## Sn3Ge5 (P-43m)
GFN1-xTB (tight binding) results
volume: 27 Å^3/atom

## ordered Zn0.4Cd0.6S0.2Se0.4Te0.4 (#8)
Stillinger-Weber (force field) results
volume: 27 Å^3/atom